First-principles data

CoSbTe in Pmn2_1, orthorhombic; r²SCAN; E_f: -0.18 eV per atom
TaCo3CuAs4 in Pm, monoclinic; r²SCAN+rVV10; E_f: -0.22 eV per atom
Pt2IrTe6 in P-3m1, no spin; r²SCAN+rVV10; ρ_calc: 10.09 g/cc; cohesive energy: 4.28 eV per atom; density of states at the Fermi energy: 0.218 per eV per atom
Ge2ON2 in Cmc21; the RPA on two polymorphs; RPA correction to the energy relative to the starting structure: 0.0 meV atom⁻¹; RPA energy relative to the starting structure: 0.0 meV atom⁻¹; decrease in energy relative to the starting polymorph on applying the RPA: 0.0 meV atom⁻¹
ScGe3N5 in P2_1/m, monoclinic; r²SCAN; ρ_calc: 4.84 g/cc; energy above the lowest-energy combination of other phases: 60 meV atom⁻¹; cohesive energy: 4.95 eV per atom
Li2CuAsS4 in I-4, tetragonal; r²SCAN; E_f: -0.73 eV per atom
Be4P2Te in P4_2/nmc, tetragonal; r²SCAN+rVV10; ρ_calc: 3.43 g/cc; energy above the lowest-energy combination of other phases: 46 meV atom⁻¹; cohesive energy: 3.91 eV per atom
Cs4(CN)I3 in Cm, monoclinic; HSE06; computed band gap: 5.00 eV
HgBF4 in R-3m, rhombohedral; G0W0 with spin-orbit coupling; computed band gap: 5.85 eV
magnesium cyanamide in Cmcm, orthorhombic; r²SCAN; clamped-ion permittivity ε_∞ computed with the r2SCAN functional: 3.02
HfTiMnC in P4/mmm, tetragonal; r²SCAN; average volume per atom: 14.2 Å3/atom
Mn6As2Te3 in Cmme, orthorhombic; HSE06; computed band gap: 1.66 eV